DFT results

orthorhombic Al3ZnPd (Cmce, No. 64) was studied in r2SCAN, where its σ_abs/V for a small spherical nanoparticle in water at λ = 400–700 nm equals 7.5 μm²/μm³ and its σ_abs/V for a small spherical nanoparticle in water at λ = 700–1350 nm equals 3.3 μm²/μm³.
rhombohedral BiPd3Ca2 (R-3m, No. 166) was studied in r2SCAN, where its σ_abs/V for a small spherical nanoparticle in water at λ = 400–700 nm equals 28 μm²/μm³ and its σ_abs/V for a small spherical nanoparticle in water at λ = 700–1350 nm equals 6.0 μm²/μm³.
Within r2SCAN, tetragonal Al3Ga4InBa2 (P-4m2, No. 115) is found to have a σ_abs/V for a small spherical nanoparticle in water at λ = 400–700 nm of 10 μm²/μm³ and a σ_abs/V for a small spherical nanoparticle in water at λ = 700–1350 nm of 4.8 μm²/μm³.
orthorhombic Al5CuIrBa (Imm2, No. 44) was studied in r2SCAN, where its σ_abs/V for a small spherical nanoparticle in water at λ = 400–700 nm equals 18 μm²/μm³ and its σ_abs/V for a small spherical nanoparticle in water at λ = 700–1350 nm equals 4.8 μm²/μm³.
Within r2SCAN, rhombohedral GaMn2C (R-3m, No. 166) is found to have a σ_abs/V for a small spherical nanoparticle in water at λ = 400–700 nm of 12 μm²/μm³ and a σ_abs/V for a small spherical nanoparticle in water at λ = 700–1350 nm of 3.3 μm²/μm³.
Within r2SCAN, orthorhombic NbY3N4 (Cmmm, No. 65) is found to have a σ_abs/V for a small spherical nanoparticle in water at λ = 400–700 nm of 22 μm²/μm³ and a σ_abs/V for a small spherical nanoparticle in water at λ = 700–1350 nm of 17 μm²/μm³.
rhombohedral GaPt3Na2 (R-3m, No. 166) was studied in r2SCAN, where its σ_abs/V for a small spherical nanoparticle in water at λ = 400–700 nm equals 18 μm²/μm³ and its σ_abs/V for a small spherical nanoparticle in water at λ = 700–1350 nm equals 6.4 μm²/μm³.
Within r2SCAN, cubic MnMoNb2 (Fm-3m, No. 225) is found to have a σ_abs/V for a small spherical nanoparticle in water at λ = 400–700 nm of 8.4 μm²/μm³ and a σ_abs/V for a small spherical nanoparticle in water at λ = 700–1350 nm of 4.1 μm²/μm³.